Crystal	Space group	Case	Theory	Result
BaLu11Ir12	P4/mmm	-	DFT-r2SCAN	heat of formation -0.91 eV/atom
KSrP	Pnma	-	DFT-HSE06	calculated band gap 2.28 eV
tetragonal Hf3Te2	I4/mmm	-	DFT-r2SCAN	atomic volume 25.7 Å^3/atom
PbCuBr3	Cmcm	-	r²SCAN+rVV10	atomic volume 27.1 Å^3/atom
Be2SiO4	I-42d	(110) surface, another cut	DFT-r2SCAN	specific surface energy 3.27 J m⁻²
BaNiSi2	Cmcm	(130) surface, no spin	DFT-r2SCAN	specific surface energy 0.49 J m⁻²
cubic PaPt (110) surface	Pm-3m	-	DFT-PBE	vacuum work function 2.89 eV
tetragonal AuGaPt2	P4/nmm	-	DFT-r2SCAN	atomic volume 15.5 Å^3/atom
orthorhombic Rh2W (001) surface	Cmcm	-	learned potential, on a structure that it relaxed and DFT didn't	nitrogen adatom adsorption energy Ead predicted by an ML potential on its own relaxed structure -1.02 eV; oxygen adatom adsorption energy Ead predicted by an ML potential on its own relaxed structure -0.78 eV; adsorption energy of N relative to that of O from a machine-learned potential (structures relaxed with the same potential) -0.24 eV
tetragonal tin tetrafluoride	I41/amd	-	r²SCAN+rVV10	calculated band gap 4.40 eV
cubic AgAuCd2 (111) surface	Fm-3m	-	DFT-PBE	specific surface energy 0.76 J m⁻²
NaLiB2C2	P-3m1	-	DFT-r2SCAN	volumetric mass density 2.46 g/cm³; formation energy with respect to competing phases 16 meV per atom; atomization energy per atom 5.32 eV/atom